Computed values

Compound, Symmetry, Functional, Volume [A^3/atom]
Ge2 S1 Te1, Pmc21, LDA, 22.9